With r2SCAN+SOC, we obtain for Pt2Pd3Li (No. 123) a calculated band gap of 0.00 eV. Calculations on BaMgPH (No. 186) with DD-RSH-CAM yield a calculated band gap of 2.25 eV.